Simulation summary

rock-salt MgS(001) slab in Fm-3m, film 7.8 angstroms in thickness by LDA (VWN) -> calculated lowest direct bandgap 2.950 eV
orthorhombic NbW(010) slab in Cmmm, film 4.5 angstroms in thickness by DFT (LDA) -> E_vac − E_F 4.8 eV
PtNiSi2 in Pmn21 by RPBE -> density of states within about 0.2 eV of the Fermi energy 0.266 states/eV per atom
Y4Hf2TiSnO14 in C2/m by TPSS -> E_form -3.3 eV per atom